Simulation summary

| crystal | space group | case | theory | remark | result |
|---|---|---|---|---|---|
| nitrided SiO2 on the polar faces of 4H-SiC | - | C atom (bonded to 1 H at 1.09 Å, 1 C at 1.70 Å and 2 Si at 1.85 Å; 4.1 Å from the defect's centre; 0.1 Å into the amorphous SiO2 from the interface at the Si face (0001) of 4H-SiC) at an O vacancy with added 2 H (charge +2; 1.3 Å into the amorphous SiO2 from the interface at the Si face (0001) of 4H-SiC) in a stack | PBEsol ΔSCF on HSE06 geometries | atoms' shifts narrowly missed their lab check; one small model of the interface; a final state kept from drawing electrons into an empty level; includes this model's interface dipole | C 1s CLS vs. the mean BE inside defect-free 4H-SiC 2.49 eV; initial-state contribution to the C 1s core-level shift relative to the mean line position inside defect-free 4H-SiC 2.60 eV; C 1s final-state shift with respect to the mean line in the interior of pristine 4H-SiC -0.11 eV |
| reaction Al(N(CH3)2)(MeCp)* → Al(N(CH3)2)* + (MeCp)* on Al-terminated D023-ZrAl3(110) | - | - | r2SCAN+rVV10//rev-vdW-DF2 | this method puts whole depositions too far uphill | Δ_rE for separately adsorbed species 0.46 eV |
| La- and Ta-codoped o-Hf₀.₅Zr₀.₅O₂ (Pca2₁), La at 6.25% and Ta at 6.25% of the cation sublattice | - | (001) film at 0% biaxial strain, one quasi-random Hf14Zr14La2Ta2O64 cell, lowest unconstrained path found for polarization reversal in 32 formula units | r2SCAN+rVV10 | - | V/N_cation at the transition state 34.13 Å³; computed bandgap energy (at the transition state) 4.32 eV |
| bare Mo(110) | - | surface Mo atom (bonded to 10 Mo, and to S of the adsorbate; level with the adsorbate-free surface's top heavy atom) beside intact adsorbed SO2, coverage 0.89 per nm² | r2SCAN+rVV10 | at best metastable, as a reacted form is lower | shortest Mo–Mo bond 2.66 Å; d_max(Mo–Mo) 3.25 Å; bond length between surface Mo and adsorbate S 2.41 Å |
| amorphous Ga-Zn oxide (Ga:Zn = 1:5) | - | O atom (bonded to 4 Zn; 2.45 Å from the defect) at interstitial H (charge -1; as a hydroxyl; nearest metals Zn at 2.3 Å, Zn at 2.3 Å, Ga at 2.4 Å, Zn at 2.4 Å and Zn at 2.6 Å) | LAK on r2SCAN geometries | such values missed their lab check; a learned potential made the glass; it may ionize in a larger cell; metals trap two of the electrons, and in HSE06 such forms are almost never as stable as charge +1 | ¹⁷O C_Q -1.77 MHz |
| P segregated at the Σ5 (210)[001] symmetric tilt grain boundary in bcc W | - | one solute atom per 0.90 nm² | DFT-PBEsol | the same calculation in r2SCAN missed its lab check; may depend strongly on the coverage | minimum segregation energy over all sites, relative to a substitutional site in bulk W (negative if bound) -3.14 eV |
| CoSi₂ | No. 225 | Ar bound to the Co vacancy, Ar next to 8 Si | DFT-r2SCAN | rough, from a coarse k-mesh | defect relaxation volume 23.4 Å³ |
| wurtzite AlN | P63mc | Ga on Al's site next to Mg on Al's site, charge 0, spin 1/2, about Cs symmetry, nucleus: Al with 4 N at 1.87 to 1.90 Å, 1.9 Å from the atom with the most spin, mean of 2 alike | PBEsol on HSE06 geometries | the isotropic part lacks core polarization | a_iso(²⁷Al) -15.8 MHz; ²⁷Al dipolar hyperfine coupling b (A_∥ = a_iso + 2b) 0.54 MHz |